{"formula": "B2 TaRu", "sg": "Pm-3m", "xc": "PBE", "heat of formation [eV atom⁻¹]": -0.27}
{"formula": "tetragonal ThUPdPt5", "sg": "P4/mmm, No. 123", "xc": "r2SCAN+rVV10", "heat of formation [eV atom⁻¹]": -0.95}